First-principles data

crystal	symmetry	system	functional	remark	result
RbSr2AsI2	C2/m	-	r2SCAN	-	magnetic moment per atom 0.00 μB per atom
manganese iridium telluride Mn₄IrTe₅	P6₃/mmc	-	r2SCAN	the magnetic order is undecided	max. atomic moment 4.37 μB; Js 0.00 T; abs(P(EF)) 0.00 %; min(E_non-FM) − EFM -81 meV per magnetic atom
Li2CdSiTe4	I-42m	-	evGW0 from r2SCAN	-	Eg^dir (evGW₀) 2.78 eV
SrSc2O2	P4/mmm	-	r2SCAN	-	ρ 3.08 g/cc; cohesive energy 5.50 eV per atom; density of states at the Fermi energy 0.517 per eV per atom
Co₂Sb₂O₅	P1	-	r2SCAN+U+rVV10	-	max. atomic moment 2.58 μB; Js 0.00 T; min(E_non-FM) − EFM -47 meV per magnetic atom
Cs₆MgGe₆Si₂	Fmm2	-	HSE06	-	calculated Eg 1.87 eV
Ti7Ge	Pnma	-	r2SCAN	-	calculated Eg 0.00 eV
HgSiSF6	P-1	-	r2SCAN	-	magnetic moment per atom 0.00 μB per atom
Ca₄Ru₃SbO₁₄	R3̄m	-	r2SCAN	-	formation energy -2.05 eV per atom
Co3ZnGa3	I4mm	-	r2SCAN	the magnetic order is undecided	magnetic moment per atom 0.00 μB per atom
lithium lanthanum titanium oxide LiLa₃TiO₇	P2₁	-	HSE06	-	calculated smallest direct gap 5.03 eV; calculated electronic band gap Eg with SOC included 4.99 eV
LaMoO3	R-3c	-	r2SCAN+U	-	formation energy -2.93 eV per atom
ordered Cd₀.₅Zn₀.₅Sb₂	F222	non-spin-polarized	r2SCAN+rVV10	-	formation energy -0.01 eV per atom
strontium thorium hydride SrTh₂H₆	P3̄m1	-	derived from the RPA on the volume (on r2SCAN's orbitals)	-	theoretical density from the RPA equilibrium volume 7.29 g/cc
Mg3BiAs2P	P63/mmc	-	r2SCAN+rVV10	-	ρ 4.59 g/cc; energy relative to the most stable decomposition products 81 meV per atom; cohesive energy 3.03 eV per atom
platinum silver carbide PtAgC	P1̄	-	r2SCAN	-	mean atomic volume 14.4 Å³/atom